Simulation summary

Calculations on a Zn atom (bonded to 4 O; 2.69 Å from the defect) at an O vacancy with two H 4.3 Å away (charge 0; as two H on metals; the missing O was bonded to 4 In; the metals nearest to the vacant site are In at 2.2 Å, In at 2.7 Å, In at 2.7 Å, In at 2.9 Å and Zn at 3.0 Å) in amorphous In-Zn oxide (In:Zn = 1:2) with r2SCAN (remark: such values missed their lab check; a learned potential made the glass; includes a lasting rearrangement of the glass) yield a ⁶⁷Zn NMR quadrupolar coupling parameter C_Q of -28.7 MHz and an EFG asymmetry parameter η of 0.74. Calculations on a Zn atom (bonded to 4 O at 1.98 to 2.07 Å) in amorphous In-Zn-O with In:Zn = 1:5 (quenched structure 6, no defects) with HSE06 on r2SCAN geometries (remark: such values missed their lab check; a learned potential made the glass) yield a ⁶⁷Zn NMR quadrupolar coupling parameter C_Q of 20.2 MHz. With HSE06 on r2SCAN geometries, we obtain for a Zn atom (neighbours O at 1.97, 2.03 and 2.14 Å; H at 1.55 Å; nearest metal Ga at 2.90 Å; 1.55 Å from the defect) at interstitial H (charge -1; as H on metal; nearest metals Zn at 1.6 Å, Zn at 2.2 Å, Zn at 2.4 Å, Zn at 2.8 Å and Ga at 2.8 Å) in amorphous Ga-Zn oxide (Ga:Zn = 1:1) (remark: such values missed their lab check; a learned potential made the glass; usually not the lowest form at this charge; includes a lasting rearrangement of the glass; the sign means little, as η is near 1) a ⁶⁷Zn NMR quadrupolar coupling parameter C_Q of -31.5 MHz and an EFG asymmetry parameter η of 0.91. Calculations on a Zn atom (with a share of the trapped electrons; neighbours O at 1.93 and 1.96 Å; H at 2.05 Å; nearest metal Zn at 2.35 Å; 1.82 Å from the defect) at an O vacancy with one H 2.6 Å away (charge -1; as H on metal; the missing O was bonded to 1 Ga and 2 Zn; the metals nearest to the vacant site are Zn at 1.4 Å, Zn at 1.5 Å, Zn at 1.8 Å, Ga at 2.5 Å and Zn at 2.9 Å) in amorphous Ga-Zn-O with Ga:Zn = 1:5 with HSE06 on r2SCAN geometries (remark: such values missed their lab check; a learned potential made the glass; it may ionize in a larger cell; metals trap two of the electrons, and in HSE06 such forms are almost never as stable as charge +1) yield a ⁶⁷Zn NMR quadrupolar coupling parameter C_Q of 30.8 MHz and an EFG asymmetry parameter η of 0.46.